Fe3CoN [P4/mmm]
functional: DFT-r2SCAN
volume: 10.7 Å³ per atom